According to PBE0-D3(BJ)/SMD//B3LYP-D4, the aqueous cleavage of the Ti-O bond of Ti(OH)2F-OTi(OH)3 (a cluster model of TiO2) by H2O2 (keeping its O-O bond) (3 further explicit waters, etchant at 1 mol/L, a path on which the metal first binds the new group) (remark: this method missed its lab check; the metal has fewer neighbors than in many solids, so may react far more easily than its film; the metal may hold too few waters; ωB97M-V's barriers on metals are below measured ones; forms with a further bridge, which can be much lower, were left out) has a largest free energy barrier at 25 °C measured from the reactants or any preceding minimum of 51.0 kJ mol⁻¹ and a log10(k_Eyring/s⁻¹) per bond at 25 °C with 1 mol/L etchant of 3.9.
At the LC-ωPBE-D3(BJ)/SMD//B3LYP-D4 level, the aqueous cleavage of the Si-N bond of Si(NH2)3-NHSiF3 (a cluster model of silicon nitride) by HF (3 further explicit waters, etchant at 1 mol/L, an alternative to the lowest path found, associative path) (remark: this method missed its lab check; ωB97M-V's Si-N barriers are far below those from measured etch rates) shows a largest free energy barrier at 25 °C measured from the reactants or any preceding minimum of 91.6 kJ mol⁻¹.
According to ωB97M-V/C-PCM//B3LYP-D4, Sn–O bond cleavage in Sn(OH)3-OSn(OH)3 (a cluster model of SnO2) by OH⁻ in aqueous solution (microsolvated by 3 additional H2O, c(etchant) = 1 mol/L, bond hydrolysis) (remark: this method missed its lab check; the metal has fewer neighbors than in many solids, so may react far more easily than its film; the metal may hold too few waters; ωB97M-V's barriers on metals are below measured ones; forms with a further bridge, which can be much lower, were left out) has a largest free energy barrier at 25 °C measured from the reactants or any preceding minimum of 44.4 kJ mol⁻¹ and a log10(k_Eyring/s⁻¹) per bond at 25 °C with 1 mol/L etchant of 5.0.
According to r2SCAN-D4/SMD//B3LYP-D4, Si-N bond scission by aqueous HF in Si(OH)3-NHSiF3 (a model cluster for Si3N4) (extra explicit waters: 3, etchant: 1 M, mechanism: associative) (remark: this method missed its lab check; ωB97M-V's Si-N barriers are far below those from measured etch rates) has a largest free energy barrier at 25 °C measured from the reactants or any preceding minimum of 48.8 kJ mol⁻¹ and a log10(k_Eyring/s⁻¹) per bond at 25 °C with 1 mol/L etchant of 4.2.
At the r2SCAN-D4/SMD//B3LYP-D4 level, the aqueous oxidation of the Si-H bond of SiH(SiH3)2-H (a cluster model of silicon) by H2O2 with HCl (3 further explicit waters, etchant at 1 mol/L, its parts already together, one-step oxidation) (remark: this method missed its lab check) shows a largest free energy barrier at 25 °C measured from the reactants or any preceding minimum of 86.3 kJ mol⁻¹ and a log10(k_Eyring/s⁻¹) per bond at 25 °C with 1 mol/L pre-associated etchant of -2.3.
According to ωB97M-V/SMD//B3LYP-D4, the aqueous cleavage of the Hf-O bond of Hf(OH)3-OZr(OH)3 (a cluster model of doped or mixed HfO2) by HF2⁻ (3 additional explicit waters, etchant concentration 1 mol/L, via initial coordination of the entering group to the metal) (remark: this method missed its lab check; the metal has fewer neighbors than in many solids, so may react far more easily than its film; the metal may hold too few waters; ωB97M-V's barriers on metals are below measured ones; forms with a further bridge, which can be much lower, were left out) has a largest free energy barrier at 25 °C measured from the reactants or any preceding minimum of 58.2 kJ mol⁻¹ and a log10(k_Eyring/s⁻¹) per bond at 25 °C with 1 mol/L etchant of 2.6.
According to DLPNO-CCSD(T)/CBS//B3LYP-D4 plus ωB97M-V/SMD solvation, the aqueous cleavage of the Si-O bond of SiH2(SiH3)-OH (a cluster model of silicon) by F⁻ (extra explicit waters: 3, etchant: 1 M, mechanism: associative) (remark: this method missed its lab check; rough, as its top isn't a saddle) has a largest free energy barrier at 25 °C measured from the reactants or any preceding minimum of 85.2 kJ mol⁻¹ and a log10(k_Eyring/s⁻¹) per bond at 25 °C with 1 mol/L etchant of -2.1.
According to r2SCAN-D4/SMD//B3LYP-D4, the aqueous cleavage of the Si-O bond of Si(OSiH3)F2-OSiH3 (a cluster model of SiO2) by HCl (3 further explicit waters, etchant at 1 mol/L, its parts already together, a second alternative to the lowest path found, associative path) (remark: this method missed its lab check) has a largest free energy barrier at 25 °C measured from the reactants or any preceding minimum of 106.5 kJ mol⁻¹.
At the DLPNO-CCSD(T)/CBS//B3LYP-D4 plus ωB97M-V/SMD solvation level, the cleavage of the Si–C bond in Si(OH)F2-CH2SiH3 (model cluster for SiC or SiCO) by aqueous OH⁻ (extra explicit waters: 3, etchant: 1 M, mechanism: associative) (remark: this method missed its lab check) shows a largest free energy barrier at 25 °C measured from the reactants or any preceding minimum of 128.3 kJ mol⁻¹ and a log10(k_Eyring/s⁻¹) per bond at 25 °C with 1 mol/L etchant of -9.7.
At the r2SCAN-D4/SMD//B3LYP-D4 level, the aqueous cleavage of the Si-N bond of Si(NH2)2F-NHSiH3 (a cluster model of silicon nitride) by F⁻ (2 further explicit waters, etchant at 1 mol/L, an alternative to the lowest path found, associative path) (remark: this method missed its lab check; ωB97M-V's Si-N barriers are far below those from measured etch rates) shows a largest free energy barrier at 25 °C measured from the reactants or any preceding minimum of 77.4 kJ mol⁻¹.
According to LC-ωPBE-D3(BJ)/SMD//B3LYP-D4, the aqueous cleavage of the Si-O bond of Si(OH)2-O in the ring Si(OH)2O(Si(OH)2O)2 (a cluster model of strained SiO2) by HF (3 further explicit waters, etchant at 1 mol/L, associative path) (remark: this method missed its lab check) has a largest free energy barrier at 25 °C measured from the reactants or any preceding minimum of 50.1 kJ mol⁻¹ and a log10(k_Eyring/s⁻¹) per bond at 25 °C with 1 mol/L etchant of 4.0.
According to ωB97M-V/SMD//B3LYP-D4, the aqueous cleavage of the B-O bond of [B(OH)F2-OSiH3]⁻ (a cluster model of borosilicate glass) by water (3 further explicit waters, in pure water, dissociative path) (remark: this method missed its lab check; rough, as its top isn't a saddle) has a largest free energy barrier at 25 °C measured from the reactants or any preceding minimum of 108.3 kJ mol⁻¹ and a log10(k_Eyring/s⁻¹) per bond at 25 °C in pure water of -6.2.